{"compound": "the reaction HCOO* → HCO* + O* on Ru(10-11)", "method": "RPBE//rev-vdW-DF2", "remark": "not checked against measurements", "surface reaction energy ΔE, each adsorbate in its own cell [eV]": -0.29}
{"compound": "Cl–H bond scission in HCl* to give Cl* and H* on Si-terminated tetragonal MoSi₂(112) in the presence of 14.5 preadsorbed O per nm²", "system": "1.24 nm² of surface per periodic cell", "method": "rev-vdW-DF2", "remark": "not checked against measurements; the surface itself rearranges; the layer rearranges into a higher form than its reference, and a lower one may exist; the layer has a lower arrangement that the search missed; may include a further rebuilding of the surface", "surface reaction energy ΔE, each adsorbate in its own cell [eV]": -1.36}
{"compound": "the reaction BHBr2* → BHBr* + Br* on Mo(321)", "method": "rev-vdW-DF2", "remark": "not checked against measurements", "surface reaction energy ΔE, each adsorbate in its own cell [eV]": -1.12}
{"compound": "non-crystalline Si₂N₂O", "system": "reaction Si-O + HBr → Si-Br + H-O of one molecule with one Si-O bond, at a typical Si–O–Si linkage of 126°, breaking bond 1.64 Å, target Si bonded to 1 O and 3 N, leaving O to 2 Si", "method": "r2SCAN+rVV10", "remark": "this method missed its lab check on reaction energies; a learned potential made the glass; other bonds change too", "energy of reaction from the separated gas molecule and glass, negative when energetically favored [eV]": 1.46}
{"compound": "bare Cu(111)", "system": "reaction C6H13S* → C6H13* + S* at a full inhibitor layer of hexanethiol (bound by HexSH → C6H13S* + ½ H2; 6.1 per nm²), 1.48 nm² cell", "method": "optB88-vdW//r2SCAN+rVV10", "remark": "r2SCAN+rVV10 missed its lab check on layers' densities and losses; the products may lie far above their lowest places", "reaction energy with products adsorbed [eV]": 1.26}
{"compound": "AlHBr* → AlH* + Br* on the Al-terminated Al₃Ta(110) surface", "method": "RPBE//rev-vdW-DF2", "remark": "this method puts whole depositions too far uphill", "surface reaction energy ΔE, each adsorbate in its own cell [eV]": 0.43}
{"compound": "bare Pt(111) surface", "system": "reaction Si(nPr)(OMe)3 → Si(nPr)(OMe)2* + OMe* (Si(nPr)(OMe)3 = trimethoxy(propyl)silane), cell footprint 1.07 nm²", "method": "r2SCAN+rVV10", "remark": "not checked against measurements; its electronic state is in doubt", "reaction energy before product desorption, relative to the separated reactants [eV]": -0.86}
{"compound": "elementary step CoCl* + H* ⟶ Co* + HCl* on Al/Co-terminated CoAl(110)", "method": "RPBE//rev-vdW-DF2", "remark": "this method puts whole depositions too far uphill; the program warned about an electronic state; may include the slab's own magnetism", "surface reaction energy ΔE, each adsorbate in its own cell [eV]": 1.89}
{"compound": "elementary step AlH(CH₃)F* → AlH(CH₃)* + F* at the Al/Ir-terminated (110) surface of IrAl", "method": "rev-vdW-DF2", "remark": "this method puts whole depositions too far uphill; a bond is so stretched that an adsorbate may be little more than its pieces", "surface reaction energy ΔE, each adsorbate in its own cell [eV]": 0.98}
{"compound": "hydroxylated (101) face of α-cristobalite (SiO₂) bearing 4.9 Q³ silanols per nm²", "system": "etch step (*O)3ZrF + HF(g) + H2O(g) → (*O)2ZrF2···*OH + H2O(g) (HF adding across the Zr-O back bond, with H2O as the proton's relay; Zr in place of the reacting Si atom), computational cell spanning 1.63 nm² in the surface plane", "method": "r2SCAN+rVV10", "remark": "not checked against measurements", "overall reaction energy (isolated reactants to isolated products) [eV]": -1.05, "energy of the separated products relative to the separated reactants for the best site found [eV]": -1.39, "ΔE_rxn from isolated reactants to adsorbed products (before desorption) [eV]": -1.90}
{"compound": "elementary step Ti(NH₂)I₃* → Ti(NH₂)I₂* + I* at the N/Ti-terminated (100) surface of TiN", "method": "rev-vdW-DF2", "remark": "this method puts whole depositions too far uphill", "surface reaction energy ΔE, each adsorbate in its own cell [eV]": 0.68}
{"compound": "4H-SiC(0001) surface with one OH group bonded to each topmost Si", "system": "reaction O-H* + Ru(EtCp)2 → O-Ru(EtCp)* + EtCpH (Ru(EtCp)2 = bis(ethylcyclopentadienyl)ruthenium), cell footprint 0.98 nm²", "method": "r2SCAN+rVV10", "remark": "not checked against measurements; on the hexagonally stacked one of this polytype's two terraces; the gaseous product is hardly bound there", "reaction energy before product desorption, relative to the separated reactants [eV]": 1.85}